[GGA-PBEsol] orthorhombic cesium rubidium gold germanide CsRb5Au2Ge8 (Pmm2), -2.4% biaxial strain in the (001) plane: d_max from Cs to its first coordination shell = 3.931 Å, out-of-plane strain ε⊥ for the (001) orientation = 0.624 %